crystal	system	theory	remark	axial hyperfine parameter b of ⁹¹Zr (defined by A∥ = a + 2b) [MHz]
monoclinic zirconia	point defect V$_{Zr}$, charge -1, spin 1/2, about C1 symmetry, nucleus: Zr with 7 O at 2.06 to 2.28 Å, 5.8 Å from the atom with the most spin	PBEsol on HSE06 geometries	the state is in doubt; the isotropic part lacks core polarization	-0.16